Computed values

Q: What does r²SCAN+D3(BJ) give for a freestanding sheet of ordered In0.5Ga0.5Se (#44) (2 layers)?
A: The E_vac − E_VBM is 5.82 eV.

Q: What does PBEsol give for LiRuBi2O6 (R3) (remark: not the ground state; doubtful: the moment doesn't fit the electron count, so bands are partly filled on this k-mesh)?
A: The near-Fermi-level density of states (DOS, window half-width ≈ 0.4 eV) is 0.288 states/eV per atom, the spin polarisation in the vicinity of the Fermi level is 2.71 % and the maximum spin magnetic moment on a single atom is 1.299 μ_B.

Task: estimate the MACE-MPA-0 (machine-learned potential) result for HfPdCu (P4/mmm).
Answer: C44 65.22 GPa and ν (Hill average) 0.315

Q: What does optB86b-vdW give for neutral As_{i} in In6PAs2Sb3 (#8) (24-atom cell, from the pure elements) (remark: doubtful: it includes the strain energy of another functional's geometry)?
A: The ΔEf is 2.03 eV.

Q: What does r²SCAN give for neutral As_{i} in SrCaAg2As2 (#164) (24-atom cell)?
A: The largest atomic shift in the host crystal is 1.158 Å.

Task: estimate the SevenNet-l3i5 (machine-learned potential) result for the (11-20) surface of BeCd3S2Te2 (R3m) (10.5 Å film).
Answer: surface energy per unit area 0.19 J/m²

Task: estimate the r²SCAN result for the (11-20) face of YSeF (yttrium selenide fluoride) (#194) (3.9 Å film).
Answer: electron affinity 4.83 eV

Task: estimate the r²SCAN result for W2Mo2Ni (P1).
Answer: near-Fermi-level density of states (DOS, window half-width ≈ 0.4 eV) 0.954 states/eV per atom